According to r2SCAN+rVV10, MnFeSe2 (space group P-4m2) has a center-to-center distance between adjacent layers in the bulk of 5.51 angstrom and a shortest distance between atoms in adjacent layers of 3.81 angstrom.
According to r2SCAN+rVV10, BaSrZn3 (space group Cmcm) has a center-to-center distance between adjacent layers in the bulk of 15.01 angstrom and a shortest distance between atoms in adjacent layers of 4.52 angstrom.
At the r2SCAN+rVV10 level, RbHg2NpBr8 (space group P-1) shows a center-to-center distance between adjacent layers in the bulk of 6.25 angstrom and a shortest distance between atoms in adjacent layers of 3.08 angstrom.
According to r2SCAN+rVV10, InSnTe3 (space group C2/m) has a center-to-center distance between adjacent layers in the bulk of 11.17 angstrom and a shortest distance between atoms in adjacent layers of 3.47 angstrom.
At the r2SCAN+rVV10 level, AsPO4 (space group Pnma) shows a center-to-center distance between adjacent layers in the bulk of 4.15 angstrom and a shortest distance between atoms in adjacent layers of 2.99 angstrom.
At the r2SCAN+rVV10 level, SrSbTe2F (space group P4/nmm) shows a center-to-center distance between adjacent layers in the bulk of 15.39 angstrom and a shortest distance between atoms in adjacent layers of 3.66 angstrom.
At the r2SCAN+rVV10 level, RhBi3 (space group Cmcm) shows a center-to-center distance between adjacent layers in the bulk of 6.41 angstrom and a shortest distance between atoms in adjacent layers of 3.82 angstrom.
According to r2SCAN+rVV10, Sn4AsSe7 (space group Cm) has a center-to-center distance between adjacent layers in the bulk of 12.07 angstrom and a shortest distance between atoms in adjacent layers of 3.11 angstrom.
According to r2SCAN+rVV10, TiSbS4 (space group C2/m) has a center-to-center distance between adjacent layers in the bulk of 5.82 angstrom and a shortest distance between atoms in adjacent layers of 3.52 angstrom.
According to r2SCAN+rVV10, HoSI (space group Pmmn) has a center-to-center distance between adjacent layers in the bulk of 9.13 angstrom and a shortest distance between atoms in adjacent layers of 4.22 angstrom.
According to r2SCAN+rVV10, ZrNbTe4 (space group P2/m) has a center-to-center distance between adjacent layers in the bulk of 6.78 angstrom and a shortest distance between atoms in adjacent layers of 3.84 angstrom.
At the r2SCAN+rVV10 level, Nb3SBr7 (space group P3m1) shows a center-to-center distance between adjacent layers in the bulk of 6.32 angstrom and a shortest distance between atoms in adjacent layers of 3.58 angstrom.
At the r2SCAN+rVV10 level, C8H7CuO2S (space group Pc) shows a center-to-center distance between adjacent layers in the bulk of 19.07 angstrom and a shortest distance between atoms in adjacent layers of 2.22 angstrom.
According to r2SCAN+rVV10, Tm2Te5 (space group Cmcm) has a center-to-center distance between adjacent layers in the bulk of 21.47 angstrom and a shortest distance between atoms in adjacent layers of 4.30 angstrom.
According to r2SCAN+rVV10, CuTa2S6 (space group C2/m) has a center-to-center distance between adjacent layers in the bulk of 5.92 angstrom and a shortest distance between atoms in adjacent layers of 3.43 angstrom.
At the r2SCAN+rVV10 level, Sr6IrN (space group C2/m) shows a center-to-center distance between adjacent layers in the bulk of 6.35 angstrom and a shortest distance between atoms in adjacent layers of 4.41 angstrom.
At the r2SCAN+rVV10 level, C12H14O4Zn (space group Cc) shows a center-to-center distance between adjacent layers in the bulk of 9.97 angstrom and a shortest distance between atoms in adjacent layers of 2.14 angstrom.
According to r2SCAN+rVV10, InSbSe (space group Pm) has a center-to-center distance between adjacent layers in the bulk of 7.23 angstrom and a shortest distance between atoms in adjacent layers of 3.83 angstrom.
According to r2SCAN+rVV10, CaCeBr6 (space group C2/m) has a center-to-center distance between adjacent layers in the bulk of 5.81 angstrom and a shortest distance between atoms in adjacent layers of 3.89 angstrom.
At the r2SCAN+rVV10 level, MnTaTe5 (space group Cmcm) shows a center-to-center distance between adjacent layers in the bulk of 6.84 angstrom and a shortest distance between atoms in adjacent layers of 4.00 angstrom.
At the r2SCAN+rVV10 level, Ta3TeIBr6 (space group P3m1) shows a center-to-center distance between adjacent layers in the bulk of 6.78 angstrom and a shortest distance between atoms in adjacent layers of 3.65 angstrom.
At the r2SCAN+U+rVV10 level, BaHgMnBr4 (space group P21/m) shows a center-to-center distance between adjacent layers in the bulk of 8.78 angstrom and a shortest distance between atoms in adjacent layers of 3.54 angstrom.
At the r2SCAN+rVV10 level, Ba6RhN (space group C2/m) shows a center-to-center distance between adjacent layers in the bulk of 6.75 angstrom and a shortest distance between atoms in adjacent layers of 4.70 angstrom.
At the r2SCAN+rVV10 level, AgBr2Cl5 (space group P1) shows a center-to-center distance between adjacent layers in the bulk of 5.45 angstrom and a shortest distance between atoms in adjacent layers of 3.08 angstrom.
According to r2SCAN+rVV10, ReOF2 (space group C2/m) has a center-to-center distance between adjacent layers in the bulk of 5.40 angstrom and a shortest distance between atoms in adjacent layers of 2.83 angstrom.
According to r2SCAN+rVV10, CuC3N3H4Cl (space group P-1) has a center-to-center distance between adjacent layers in the bulk of 3.59 angstrom and a shortest distance between atoms in adjacent layers of 2.55 angstrom.
At the r2SCAN+rVV10 level, AuSn2Bi (space group Cmcm) shows a center-to-center distance between adjacent layers in the bulk of 14.25 angstrom and a shortest distance between atoms in adjacent layers of 3.50 angstrom.
At the r2SCAN+rVV10 level, GaOF (space group Pmmn) shows a center-to-center distance between adjacent layers in the bulk of 5.65 angstrom and a shortest distance between atoms in adjacent layers of 2.80 angstrom.
At the r2SCAN+rVV10 level, NpOAt (space group P4/nmm) shows a center-to-center distance between adjacent layers in the bulk of 9.24 angstrom and a shortest distance between atoms in adjacent layers of 4.32 angstrom.
According to r2SCAN+rVV10, Nb5Se8 (space group C2/m) has a center-to-center distance between adjacent layers in the bulk of 13.02 angstrom and a shortest distance between atoms in adjacent layers of 3.58 angstrom.
According to r2SCAN+rVV10, TaRuTe4 (space group Pmn21) has a center-to-center distance between adjacent layers in the bulk of 6.68 angstrom and a shortest distance between atoms in adjacent layers of 3.78 angstrom.
According to r2SCAN+rVV10, ordered TbSI0.5Br0.5 (space group Pmm2) has a center-to-center distance between adjacent layers in the bulk of 8.58 angstrom and a shortest distance between atoms in adjacent layers of 4.02 angstrom.